{"compound": "Cs₃Bi₃S₃Te₂Se", "space_group": "Cm", "method": "Hartree-Fock", "remark": "doubtful: it includes the strain energy of another functional's geometry", "energy of mixing from CsBiSTe and CsBiSSe in the R3m structure [meV/atom]": -5.773}